Relaxed structures from a DFT study of interstitial N near the interface of SiO2 on Si(001) (model 2)

They can include metastable forms and reference structures, such as a clean host or a free molecule. Learned potentials proposed many of the starting structures, and made any amorphous part.

A periodic cell (H6NO84Si167, charge +1), relaxed in r2SCAN:
258
Lattice="12.1738 0 0 0 12.1738 0 0.0833 -0.0539 29.9199" pbc="T T T"
H 12.151 8.183 0.06
Si 9.081 6.933 0.187
Si 7.031 10.734 0.543
Si 4.13 5.249 0.673
O 7.871 7.914 0.668
Si 0.95 0.393 0.825
O 8.635 5.554 0.912
H 3.545 1.226 1.141
Si 10.076 2.994 1.098
O 3.914 6.802 1.069
Si 11.182 7.744 1.08
Si 4.932 1.754 1.227
Si 0.039 4.081 1.227
O 2.065 11.414 1.156
Si 10.923 11.628 1.262
Si 7.338 8.829 1.941
O 3.016 9.096 1.898
Si 6.166 0.045 2.219
Si 8.756 4.587 2.229
Si 1.155 2.323 2.302
Si 4.759 3.755 2.374
Si 3.571 7.647 2.424
Si 9.943 1.136 2.49
Si 12.077 6.062 2.459
Si 11.017 9.639 2.467
Si 2.536 10.557 2.466
Si 6.762 4.274 3.534
Si 5.615 7.999 3.521
Si 7.95 0.653 3.641
Si 9.055 9.181 3.624
Si 4.376 11.493 3.628
Si 2.979 2.999 3.684
Si 1.82 6.67 3.705
Si 10.297 5.457 3.819
Si 0.658 10.21 3.836
Si 11.67 1.802 3.88
Si 6.159 6.124 4.904
Si 3.703 1.162 4.985
Si 7.336 2.478 4.987
Si 9.669 7.346 5.049
Si 4.966 9.713 5.032
Si 8.517 10.987 5.023
Si 2.42 4.835 5.055
Si 0.074 12.097 5.137
Si 10.998 3.652 5.155
Si 1.254 8.42 5.18
Si 4.321 5.479 6.314
Si 1.92 0.556 6.427
Si 5.518 1.835 6.35
Si 9.139 3.032 6.425
Si 7.889 6.7 6.411
Si 11.531 7.882 6.443
Si 3.135 9.088 6.424
Si 6.734 10.359 6.419
Si 10.36 11.533 6.412
Si 0.643 4.265 6.486
Si 6.132 0.025 7.74
Si 4.918 3.663 7.721
Si 9.769 1.195 7.764
Si 1.279 2.397 7.775
Si 8.535 4.87 7.769
Si 12.173 6.08 7.824
Si 3.724 7.264 7.766
Si 7.316 8.527 7.779
Si 10.967 9.724 7.793
Si 2.51 10.918 7.792
Si 7.955 0.593 9.12
Si 11.613 1.78 9.123
Si 3.101 3.043 9.113
Si 6.727 4.25 9.134
Si 1.864 6.706 9.126
Si 9.141 9.114 9.142
Si 0.642 10.335 9.136
Si 4.33 11.586 9.119
Si 10.351 5.451 9.164
Si 5.518 7.904 9.158
Si 3.701 1.218 10.494
Si 7.332 2.4 10.481
Si 10.977 3.593 10.481
Si 2.481 4.871 10.465
Si 6.168 6.085 10.516
Si 9.76 7.303 10.503
Si 1.251 8.523 10.509
Si 4.926 9.772 10.477
Si 8.562 10.953 10.495
Si 0.04 12.148 10.53
Si 9.159 2.954 11.847
Si 0.64 4.248 11.798
Si 4.314 5.484 11.825
Si 3.087 9.211 11.819
Si 1.887 0.597 11.876
Si 5.523 1.798 11.867
Si 7.993 6.691 11.916
Si 11.571 7.921 11.868
Si 6.745 10.365 11.85
Si 10.377 11.52 11.897
Si 3.76 7.388 13.094
Si 1.26 2.454 13.175
Si 4.953 3.659 13.188
Si 8.631 4.79 13.2
Si 12.171 6.056 13.152
Si 7.42 8.597 13.227
Si 9.7 1.135 13.267
Si 11.003 9.719 13.312
Si 2.454 10.955 13.301
Si 6.066 12.13 13.259
Si 1.852 6.845 14.308
Si 11.602 1.783 14.49
Si 3.113 3.051 14.516
Si 5.576 7.979 14.505
Si 6.794 4.266 14.558
Si 10.44 5.344 14.623
Si 7.839 0.523 14.67
Si 9.193 9.153 14.724
Si 0.627 10.37 14.711
Si 4.28 11.486 14.698
Si 2.804 5.154 15.531
Si 6.487 6.239 15.804
Si 3.641 1.224 15.929
Si 7.301 2.452 15.95
Si 9.533 7.102 15.891
Si 1.226 8.436 15.935
Si 12.105 0.082 16.015
Si 11.032 3.449 16.011
Si 4.894 9.599 16.094
Si 8.473 10.941 16.189
O 7.986 6.665 16.449
Si 4.383 6.155 16.959
N 0.242 3.562 17.113
Si 1.249 4.936 17.178
Si 11.603 7.432 17.158
Si 10.069 0.206 17.297
Si 1.808 0.713 17.314
Si 5.418 1.948 17.264
Si 9.265 2.527 17.255
Si 3.253 8.289 17.267
Si 6.724 9.932 17.582
O 0.336 6.147 17.718
O 4.759 3.141 18.189
H 2.184 11.794 18.236
O 6.018 0.858 18.302
Si 1.092 2.696 18.334
O 2.255 4.106 18.442
Si 3.991 4.509 18.534
O 11.27 8.221 18.525
O 9.082 3.316 18.704
O 3.004 8.542 18.875
Si 5.998 11.598 19.053
O 9.731 10.152 19.312
O 8.754 7.778 19.411
Si 7.179 8.277 19.363
O 6.155 6.982 19.488
Si 10.42 11.609 19.473
Si 10.133 8.625 19.586
O 4.489 11.394 19.623
O 0.39 2.76 19.766
O 11.998 11.596 19.906
O 4.434 4.96 20.02
Si 8.839 3.173 20.302
O 7.037 11.655 20.299
Si 2.878 8.364 20.488
O 7.825 1.949 20.567
Si 5.19 6.284 20.627
H 6.93 9.066 20.591
O 9.614 0.101 20.711
O 2.268 0.035 20.797
O 1.362 7.963 20.875
O 10.258 2.886 21.019
O 8.157 4.472 20.988
O 3.991 7.3 21.016
O 10.863 8.574 21.012
Si 3.61 11.296 20.977
Si 8.069 0.439 21.089
Si 11.836 2.679 21.225
O 3.19 9.763 21.207
Si 0.704 12.045 21.212
O 11.749 6.309 21.748
Si 12.146 7.87 21.709
O 0.088 1.241 21.809
O 6.096 5.804 21.881
O 0.167 3.808 22.239
O 4.515 11.754 22.22
Si 7.233 4.714 22.314
O 0.656 10.918 22.335
H 7.879 0.298 22.533
O 6.56 3.311 22.778
Si 11.989 5.23 22.914
O 0.076 8.568 23.175
O 8.133 5.224 23.567
Si 12.195 10.139 23.589
O 1.089 5.745 23.736
Si 4.547 -0.019 23.785
O 4.888 1.551 23.822
O 10.689 10.7 23.796
O 10.725 5.223 23.897
Si 6.065 2.589 24.148
O 3.089 11.842 24.406
Si 9.344 4.764 24.562
O 5.677 11.363 24.605
O 9.441 3.148 24.671
O 8.179 10.613 24.769
O 7.264 1.786 24.899
O 0.933 10.404 24.904
O 3.197 5.185 25.014
O 5.559 6.344 24.962
O 6.286 8.858 24.952
Si 9.699 11.068 25.029
O 5.471 3.739 25.098
O 9.636 0.514 25.21
Si 1.614 5.376 25.205
Si 6.697 10.368 25.346
Si 8.795 1.883 25.444
Si 4.704 5.083 25.511
Si 2.356 10.917 25.505
O 0.931 3.955 25.632
Si 6.022 7.583 25.89
O 3.301 9.667 25.899
O 9.182 5.443 26.027
O 1.261 6.607 26.198
O 10.282 10.166 26.235
O 2.904 2.433 26.509
O 7.372 7.229 26.703
O 0.439 1.534 26.835
Si 1.373 2.882 26.773
O 2.128 11.721 26.884
O 8.806 2.223 27.02
O 4.854 7.887 26.964
O 6.643 10.525 26.975
H 3.614 2.587 27.142
O 4.698 5.144 27.128
Si 8.269 6.004 27.248
Si 3.72 8.971 27.312
O 12.002 8.482 27.498
Si 1.075 7.411 27.596
Si 11.111 9.854 27.578
Si 0.891 0.205 27.681
O 7.291 4.793 27.726
O 2.41 8.27 27.949
O 11.989 11.189 27.863
O 5.422 2.898 28.074
Si 5.761 4.491 28.143
O 1.195 3.658 28.163
O 5.495 0.279 28.276
O 4.401 10.04 28.335
Si 5.818 10.851 28.363
O 9.288 0.138 28.501
Si 8.888 1.709 28.536
O 9.146 6.566 28.497
O 0.9 6.248 28.73
O 9.992 9.765 28.772
Si 5.865 1.663 29.041
O 1.282 0.715 29.171
O 7.46 1.813 29.28
Si 1.324 4.769 29.307
O 9.886 2.632 29.41
O 5.506 5.108 29.607
Si 9.393 11.081 29.591
O 2.889 4.739 29.776

A periodic cell (H6NO84Si167, charge -1), relaxed in r2SCAN:
258
Lattice="12.1738 0 0 0 12.1738 0 0.0833 -0.0539 29.9199" pbc="T T T"
H 12.134 8.166 0.056
Si 9.073 6.92 0.192
Si 7.039 10.724 0.549
Si 4.124 5.229 0.668
O 7.86 7.902 0.663
Si 0.945 0.388 0.831
O 8.623 5.542 0.912
H 3.538 1.214 1.126
Si 10.071 2.984 1.097
O 3.897 6.784 1.058
Si 11.172 7.731 1.084
O 2.058 11.401 1.145
Si 4.925 1.739 1.223
Si 0.034 4.069 1.224
Si 10.922 11.62 1.268
Si 7.333 8.815 1.944
O 3.005 9.08 1.882
Si 6.159 0.032 2.218
Si 8.749 4.574 2.232
Si 1.149 2.314 2.307
Si 4.754 3.74 2.37
Si 3.561 7.632 2.416
Si 9.935 1.127 2.489
Si 12.071 6.049 2.458
Si 11.008 9.628 2.468
Si 2.529 10.542 2.458
Si 6.756 4.258 3.534
Si 5.604 7.984 3.515
Si 7.943 0.639 3.64
Si 9.047 9.166 3.625
Si 4.366 11.476 3.621
Si 2.975 2.988 3.685
Si 1.814 6.658 3.703
Si 10.291 5.443 3.819
Si 0.654 10.198 3.833
Si 11.661 1.791 3.883
Si 6.15 6.109 4.902
Si 3.693 1.145 4.98
Si 7.326 2.461 4.988
Si 4.957 9.699 5.028
Si 8.507 10.972 5.024
Si 2.412 4.823 5.055
Si 9.661 7.331 5.051
Si 0.066 12.084 5.136
Si 10.989 3.64 5.158
Si 1.246 8.408 5.177
Si 5.506 1.814 6.348
Si 4.313 5.465 6.315
Si 1.912 0.543 6.426
Si 9.13 3.015 6.423
Si 7.879 6.685 6.41
Si 11.524 7.869 6.442
Si 3.125 9.076 6.421
Si 6.723 10.343 6.418
Si 10.352 11.518 6.412
Si 0.636 4.251 6.487
Si 6.118 0.005 7.745
Si 4.905 3.64 7.716
Si 9.759 1.179 7.764
Si 1.27 2.382 7.777
Si 8.521 4.85 7.765
Si 12.165 6.066 7.823
Si 3.715 7.254 7.765
Si 7.305 8.512 7.778
Si 10.958 9.71 7.793
Si 2.501 10.906 7.792
Si 7.944 0.578 9.118
Si 11.603 1.763 9.124
Si 3.093 3.023 9.117
Si 6.71 4.226 9.126
Si 1.857 6.696 9.124
Si 9.131 9.099 9.14
Si 0.634 10.326 9.136
Si 4.317 11.566 9.13
Si 10.339 5.43 9.156
Si 5.507 7.893 9.16
Si 3.691 1.199 10.507
Si 7.316 2.383 10.481
Si 10.964 3.576 10.48
Si 2.474 4.858 10.46
Si 6.146 6.059 10.502
Si 9.744 7.277 10.491
Si 1.244 8.515 10.506
Si 4.916 9.755 10.493
Si 8.552 10.94 10.492
Si 12.201 12.133 10.537
Si 9.145 2.932 11.845
Si 0.634 4.232 11.788
Si 4.302 5.465 11.827
Si 11.556 7.906 11.845
Si 3.076 9.185 11.837
Si 1.873 0.579 11.888
Si 5.516 1.777 11.882
Si 7.967 6.667 11.893
Si 6.74 10.363 11.857
Si 10.361 11.505 11.903
Si 12.175 6.053 13.128
Si 3.741 7.352 13.118
Si 1.249 2.447 13.177
Si 4.931 3.642 13.195
Si 8.609 4.776 13.181
Si 7.42 8.574 13.199
Si 9.674 1.119 13.276
Si 10.957 9.678 13.295
Si 2.447 10.933 13.315
Si 6.09 12.127 13.291
Si 1.848 6.771 14.344
Si 11.579 1.788 14.474
Si 3.095 3.046 14.533
Si 6.779 4.254 14.55
Si 5.577 7.98 14.481
Si 10.427 5.375 14.569
Si 7.863 0.481 14.739
Si 9.138 9.172 14.723
Si 0.588 10.305 14.675
Si 4.283 11.489 14.706
Si 2.728 5.087 15.638
Si 6.479 6.241 15.774
Si 12.163 0.052 15.936
Si 3.631 1.224 15.94
Si 9.523 7.114 15.866
Si 1.205 8.385 15.93
Si 7.275 2.456 15.971
Si 11.011 3.515 15.955
Si 4.888 9.594 16.082
Si 8.615 10.948 16.273
O 7.985 6.647 16.419
Si 4.406 6.158 16.934
N 0.169 3.501 17.122
Si 9.235 2.656 17.245
Si 11.601 7.353 17.159
Si 3.256 8.27 17.224
Si 1.808 0.669 17.289
Si 5.367 2.01 17.278
Si 1.26 4.791 17.409
Si 10.472 0.639 17.538
Si 6.74 9.975 17.519
O 0.267 6.054 17.722
H 2.135 11.61 18.061
Si 0.192 2.117 18.187
O 4.694 3.211 18.163
O 5.949 0.92 18.332
O 11.292 8.199 18.506
O 2.325 4.479 18.646
Si 3.974 4.608 18.575
O 9.099 3.482 18.695
O 3.013 8.527 18.842
Si 5.999 11.627 19.008
O 9.815 10.23 19.232
Si 7.201 8.383 19.34
O 8.777 7.879 19.403
O 6.216 7.069 19.518
Si 10.173 8.698 19.537
Si 10.478 11.673 19.537
O 4.511 11.371 19.628
O 0.329 2.764 19.703
O 4.592 4.994 20.031
O 12.03 11.546 20.058
Si 8.856 3.239 20.277
O 7.048 11.699 20.255
Si 2.889 8.361 20.448
O 7.857 1.99 20.48
Si 5.255 6.345 20.629
H 6.967 9.174 20.573
O 2.314 0.085 20.831
O 9.613 0.083 20.789
O 1.38 7.938 20.856
Si 8.063 0.489 21.048
O 10.241 2.914 21.046
O 8.166 4.512 21.01
O 4.022 7.335 21.009
O 10.901 8.669 20.977
Si 3.62 11.292 20.962
Si 11.84 2.724 21.168
O 3.142 9.773 21.174
Si 0.76 12.114 21.281
Si 12.157 7.928 21.673
O 0.12 1.318 21.831
O 11.692 6.389 21.774
O 6.141 5.891 21.925
O 0.174 3.879 22.165
O 4.528 11.687 22.239
Si 7.237 4.756 22.32
H 7.802 0.409 22.489
O 0.768 11.061 22.485
O 6.547 3.348 22.768
Si 11.981 5.268 22.88
O 0.127 8.635 23.138
O 8.135 5.215 23.604
Si 0.072 10.181 23.619
O 1.079 5.766 23.727
Si 4.562 -0.037 23.78
O 4.904 1.536 23.792
O 10.724 10.712 23.822
O 10.738 5.215 23.9
Si 6.062 2.595 24.118
O 3.114 11.845 24.443
Si 9.364 4.754 24.566
O 5.695 11.369 24.628
O 9.467 3.139 24.691
O 8.193 10.586 24.771
O 7.266 1.807 24.884
O 3.189 5.194 25.01
O 5.559 6.331 24.969
O 6.283 8.851 24.956
O 0.949 10.38 24.979
Si 9.709 11.062 25.032
O 5.444 3.72 25.089
O 9.622 0.505 25.226
Si 1.602 5.378 25.185
Si 6.709 10.358 25.348
Si 8.79 1.881 25.441
Si 4.694 5.072 25.502
Si 2.381 10.916 25.535
O 0.932 3.951 25.618
Si 6.031 7.57 25.888
O 3.337 9.668 25.922
O 9.208 5.426 26.042
O 1.253 6.598 26.2
O 10.281 10.162 26.248
O 2.908 2.44 26.512
O 7.389 7.218 26.69
O 0.454 1.523 26.827
Si 1.373 2.882 26.761
O 2.16 11.72 26.919
O 8.785 2.212 27.023
O 4.873 7.869 26.979
O 6.66 10.505 26.982
H 3.619 2.602 27.141
O 4.688 5.123 27.122
Si 8.278 5.99 27.244
Si 3.741 8.956 27.325
O 12.013 8.48 27.507
Si 1.082 7.403 27.597
Si 11.122 9.852 27.581
Si 0.904 0.203 27.688
O 7.285 4.788 27.717
O 2.424 8.255 27.949
O 12.002 11.186 27.864
O 5.427 2.884 28.07
O 1.175 3.658 28.15
Si 5.756 4.479 28.135
O 5.505 0.263 28.273
O 4.423 10.017 28.357
Si 5.838 10.836 28.37
O 9.288 0.13 28.503
Si 8.883 1.699 28.536
O 9.142 6.554 28.502
O 0.909 6.243 28.733
O 10.005 9.761 28.779
Si 5.865 1.649 29.041
O 1.273 0.724 29.179
O 7.459 1.802 29.289
Si 1.319 4.757 29.304
O 9.882 2.626 29.405
O 5.5 5.096 29.599
Si 9.399 11.074 29.597
O 2.889 4.713 29.762

A periodic cell (H6NO84Si167, net moment 1 μB), relaxed in r2SCAN:
258
Lattice="12.1738 0 0 0 12.1738 0 0.0833 -0.0539 29.9199" pbc="T T T"
H 12.127 8.178 0.051
Si 9.072 6.947 0.2
Si 7.031 10.743 0.536
Si 4.108 5.24 0.665
O 7.855 7.931 0.657
Si 0.94 0.404 0.806
O 8.606 5.572 0.916
H 3.529 1.229 1.111
Si 10.058 3.004 1.077
O 3.856 6.791 1.05
Si 11.166 7.754 1.084
O 2.048 11.418 1.136
Si 4.915 1.756 1.213
Si 0.021 4.092 1.217
Si 10.912 11.642 1.248
Si 7.316 8.839 1.933
O 2.985 9.097 1.878
Si 6.148 0.05 2.207
Si 8.733 4.589 2.222
Si 1.133 2.33 2.289
Si 4.738 3.754 2.367
Si 3.537 7.646 2.406
Si 2.513 10.561 2.449
Si 9.919 1.148 2.469
Si 12.052 6.066 2.456
Si 10.992 9.654 2.456
Si 6.739 4.276 3.528
Si 5.585 7.999 3.497
Si 7.928 0.664 3.628
Si 9.029 9.192 3.614
Si 4.352 11.496 3.608
Si 2.954 3.003 3.672
Si 1.792 6.676 3.697
Si 10.269 5.462 3.812
Si 0.633 10.225 3.818
Si 11.643 1.813 3.863
Si 6.128 6.13 4.891
Si 3.674 1.163 4.968
Si 7.306 2.482 4.983
Si 2.388 4.838 5.041
Si 9.636 7.355 5.037
Si 4.934 9.713 5.007
Si 8.487 10.999 5.011
Si 10.969 3.658 5.147
Si 0.044 12.109 5.118
Si 1.215 8.433 5.158
Si 5.482 1.835 6.342
Si 4.285 5.483 6.298
Si 1.887 0.569 6.408
Si 9.11 3.041 6.418
Si 7.855 6.714 6.4
Si 11.495 7.897 6.426
Si 3.093 9.101 6.391
Si 6.696 10.365 6.397
Si 10.331 11.549 6.395
Si 0.612 4.276 6.476
Si 6.085 0.017 7.732
Si 4.874 3.664 7.708
Si 3.668 7.278 7.727
Si 9.737 1.203 7.756
Si 1.243 2.405 7.763
Si 8.499 4.881 7.756
Si 12.137 6.096 7.807
Si 7.28 8.545 7.765
Si 10.932 9.742 7.774
Si 2.473 10.927 7.764
Si 7.917 0.584 9.097
Si 11.58 1.792 9.118
Si 3.055 3.05 9.109
Si 6.684 4.255 9.11
Si 10.317 5.472 9.147
Si 1.825 6.728 9.111
Si 5.45 7.928 9.107
Si 9.109 9.143 9.127
Si 0.611 10.352 9.109
Si 4.274 11.589 9.114
Si 7.285 2.389 10.443
Si 2.427 4.889 10.449
Si 6.081 6.11 10.444
Si 3.642 1.22 10.494
Si 10.943 3.616 10.465
Si 9.724 7.33 10.479
Si 1.211 8.552 10.492
Si 4.862 9.768 10.465
Si 8.539 10.972 10.505
Si 12.193 12.153 10.516
Si 5.479 1.794 11.84
Si 9.111 2.953 11.793
Si 0.594 4.279 11.802
Si 4.266 5.489 11.796
Si 7.888 6.744 11.81
Si 3.03 9.216 11.838
Si 6.688 10.371 11.815
Si 1.833 0.611 11.902
Si 11.536 7.957 11.852
Si 10.38 11.545 11.904
Si 8.441 4.819 13.021
Si 4.894 3.652 13.148
Si 12.089 6.092 13.146
Si 3.668 7.358 13.093
Si 1.226 2.497 13.192
Si 7.34 8.603 13.189
Si 6.039 12.131 13.23
Si 9.762 1.201 13.255
Si 10.983 9.734 13.332
Si 2.432 10.97 13.336
Si 10.165 5.462 14.389
Si 1.797 6.779 14.359
Si 7.888 0.504 14.547
Si 3.099 3.059 14.513
Si 6.72 4.252 14.496
Si 5.49 7.964 14.46
Si 11.59 2 14.595
Si 9.115 9.172 14.686
Si 4.278 11.528 14.727
Si 0.612 10.39 14.768
Si 2.615 5.052 15.662
Si 7.413 2.408 15.786
Si 6.265 6.186 15.763
Si 9.248 7.102 15.812
Si 12.167 0.206 16.003
Si 3.69 1.294 15.977
Si 10.809 3.887 16.018
Si 1.291 8.409 15.984
Si 4.891 9.596 16.069
Si 8.501 10.99 16.121
O 7.741 6.66 16.403
O 12.209 7.826 16.871
Si 0.862 4.325 16.967
Si 4.244 6.068 17.043
N 11.528 5.149 17.14
Si 10.12 0.236 17.221
Si 5.62 2.003 17.179
Si 9.289 2.536 17.224
Si 11.022 6.792 17.299
Si 3.299 8.275 17.297
Si 1.85 0.79 17.369
Si 6.74 10.014 17.498
O 5.479 3.43 17.956
H 2.245 11.755 18.137
O 6.046 0.943 18.334
Si 1.634 2.842 18.56
O 8.893 3.17 18.701
Si 4.376 4.385 18.658
O 10.497 9.843 18.777
O 10.692 7.153 18.852
O 3.075 8.563 18.907
O 3.097 3.437 18.979
Si 6.019 11.645 18.991
Si 10.658 11.403 19.242
Si 7.063 8.544 19.427
O 6.323 7.076 19.459
Si 10.205 8.487 19.618
O 4.535 11.396 19.604
O 12.177 11.676 19.786
O 0.715 2.916 19.884
O 8.617 8.382 19.889
O 4.943 4.902 20.079
O 7.073 11.609 20.221
Si 8.932 3.035 20.312
Si 3.019 8.324 20.511
H 6.364 9.275 20.508
O 9.684 11.733 20.506
Si 5.449 6.332 20.628
O 2.374 0.019 20.842
O 8.133 1.724 20.791
O 10.455 2.843 20.783
O 1.524 7.878 20.945
Si 8.265 0.136 21.043
O 8.278 4.327 21.039
O 4.147 7.245 20.978
O 11.082 8.652 20.956
Si 3.707 11.27 20.982
Si 11.992 2.709 21.2
O 3.314 9.728 21.24
Si 0.79 12.058 21.16
Si 0.098 7.868 21.72
O 0.177 1.245 21.778
O 11.784 6.33 21.786
O 6.388 5.966 21.904
O 4.625 11.731 22.223
O 0.119 3.793 22.342
Si 7.352 4.72 22.32
O 0.654 10.904 22.256
H 8.141 12.009 22.468
O 6.521 3.395 22.756
Si 12.03 5.254 22.954
O 0.167 8.573 23.188
Si 0.066 10.155 23.545
O 8.242 5.154 23.608
O 1.172 5.751 23.727
Si 4.622 -0.014 23.776
O 4.952 1.558 23.814
O 10.725 10.69 23.774
O 10.814 5.304 24
Si 6.116 2.617 24.117
O 3.157 11.859 24.394
Si 9.448 4.753 24.62
O 5.735 11.38 24.633
O 9.605 3.14 24.726
O 7.37 1.827 24.79
O 8.227 10.6 24.782
O 0.973 10.467 24.857
O 3.253 5.153 25.022
O 5.601 6.334 24.95
O 6.327 8.857 24.951
Si 9.75 11.057 25.015
O 5.535 3.718 25.138
O 9.693 0.501 25.21
Si 1.672 5.368 25.198
Si 8.867 1.882 25.421
Si 6.744 10.364 25.354
Si 4.761 5.07 25.514
Si 2.396 10.943 25.478
O 0.975 3.952 25.617
Si 6.055 7.577 25.878
O 3.316 9.672 25.878
O 9.225 5.417 26.083
O 1.315 6.593 26.201
O 10.336 10.153 26.218
O 2.916 2.426 26.573
O 7.395 7.213 26.704
O 0.454 1.529 26.813
Si 1.38 2.884 26.775
O 4.876 7.892 26.939
O 2.16 11.732 26.866
O 8.777 2.2 27.002
O 6.685 10.515 26.985
O 4.744 5.16 27.13
H 3.628 2.641 27.185
Si 8.294 5.999 27.273
Si 3.743 8.976 27.287
O 12.035 8.476 27.491
Si 1.11 7.408 27.589
Si 11.145 9.849 27.57
Si 0.917 0.206 27.663
O 7.321 4.794 27.774
O 2.442 8.274 27.939
O 12.025 11.181 27.857
O 5.436 2.909 28.083
O 1.14 3.667 28.153
Si 5.783 4.5 28.162
O 5.509 0.282 28.255
O 4.422 10.044 28.313
Si 5.838 10.855 28.355
O 9.294 0.134 28.482
Si 8.883 1.702 28.52
O 9.163 6.586 28.513
O 0.925 6.259 28.733
O 10.014 9.768 28.755
Si 5.869 1.661 29.036
O 1.29 0.727 29.155
O 7.465 1.801 29.283
Si 1.315 4.768 29.3
O 9.88 2.637 29.385
O 5.501 5.118 29.62
Si 9.401 11.078 29.573
O 2.889 4.703 29.745
